1. holmium monosulfide (HoS) (space group Fm3̄m, #225), (1 0 0) face, HoS-terminated, with HoS beneath: DFT (r2SCAN) average surface stress (f_xx + f_yy)/2 (positive in tension) 1.8 N/m